crystal, space group, system, functional, remark, result
LaB2C2, I4/mcm, on the lattice of YB2C2, PBEsol, -, density of states within about 0.2 eV of the Fermi energy 0.172 states/eV per atom
BP, P63/mmc, -, vdW-DF3-opt2, -, density of states within about 0.2 eV of the Fermi energy 0.281 states/eV per atom; mean carrier speed at the Fermi energy 10.55 10⁵ m/s; relative energy vs. the sphalerite-type polymorph 1182 meV per atom
vanadium tetraphosphide, C2/c, -, HSE06, -, density of states within about 0.2 eV of the Fermi energy 0.302 states/eV per atom
Y₆LuScO₂, Fm3̄m, -, r²SCAN, -, density of states within about 0.2 eV of the Fermi energy 1.239 states/eV per atom
Co₅Al₄Ge, P4/mmm, under uniaxial strain of -0.5% in the [001] direction, PBEsol, -, density of states within about 0.2 eV of the Fermi energy 0.537 states/eV per atom; spin polarization around the Fermi energy 27.29 %; maximum spin magnetic moment on a single atom 0.539 μ_B; strain-induced change in total energy 0.248 meV per atom; axial stress under uniaxial loading (tensile positive) -0.826 GPa
SrLaO4, Cm, "+2.25% biaxial strain in the (100) plane, other dimensions held", TPSS, "doubtful: the average over energy may be far from the value at the Fermi level itself, and can even change the other way", density of states within about 0.2 eV of the Fermi energy 1.156 states/eV per atom
PdNb₂S₄Se₂, C2/m, under uniaxial strain of +1% in the [010] direction, LDA, -, density of states within about 0.2 eV of the Fermi energy 0.176 states/eV per atom
NbPt₂Cu, P4/mmm, -, HISS, -, density of states within about 0.2 eV of the Fermi energy 0.719 states/eV per atom; mean carrier speed at the Fermi energy 4.027 10⁵ m/s
CrB-type niobium monoboride, -, ε_biax = -1.6% in the (001) plane, AM05, -, density of states within about 0.2 eV of the Fermi energy 0.225 states/eV per atom; mean carrier speed at the Fermi energy 6.121 10⁵ m/s; strain-induced change in total energy 11.55 meV per atom; average of the two in-plane principal stresses (tension taken as positive) -10.48 GPa
Ti₄W, I4/m, -, HSE06, -, density of states within about 0.2 eV of the Fermi energy 1.120 states/eV per atom
MoSi2-type Ti₂Pd, -, -, HSE06, -, density of states within about 0.2 eV of the Fermi energy 0.423 states/eV per atom; mean carrier speed at the Fermi energy 6.115 10⁵ m/s
In₂NAs, P4̄m2, -, AM05, -, density of states within about 0.2 eV of the Fermi energy 0.175 states/eV per atom; mean carrier speed at the Fermi energy 2.734 10⁵ m/s